DFT results

| crystal | space group | case | theory | remark | result |
|---|---|---|---|---|---|
| HfB<sub>2</sub> | P6/mmm | diffusion of interstitial Mn | r²SCAN | not checked against measurements; may not be converged with the cell's size | dissolution energy of Mn at the rate-limiting saddle point (reference: bulk manganese) 10.60 eV |
| MoSi<sub>2</sub> | I4/mmm | diffusion of interstitial Fe | PBEsol on r2SCAN geometries | not checked against measurements; may not be converged with the cell's size | dissolution energy of Fe at the rate-limiting saddle point (reference: bulk iron) 5.93 eV |
| TiB2 | P6/mmm | Re migration by the interstitial mechanism | optB86b-vdW on r2SCAN geometries | not checked against measurements; may not be converged with the cell's size | dissolution energy of Re at the rate-limiting saddle point (reference: bulk rhenium) 13.34 eV |
| Ta | P4<sub>2</sub>/mnm | diffusion of interstitial Be | PBEsol on r2SCAN geometries | not checked against measurements | dissolution energy of Be at the rate-limiting saddle point (reference: bulk beryllium) 2.37 eV |
| TaN | P-62m | diffusion of interstitial Os | r²SCAN | not checked against measurements; may not be converged with the cell's size | dissolution energy of Os at the rate-limiting saddle point (reference: bulk osmium) 11.64 eV |
| Ti | P6<sub>3</sub>/mmc | diffusion of interstitial Ir | r²SCAN | not checked against measurements | dissolution energy of Ir at the rate-limiting saddle point (reference: bulk iridium) 0.50 eV |
| WSi<sub>2</sub> | I4/mmm | diffusion of interstitial Ge | optB86b-vdW on r2SCAN geometries | not checked against measurements; may not be converged with the cell's size | dissolution energy of Ge at the rate-limiting saddle point (reference: bulk germanium) 8.68 eV |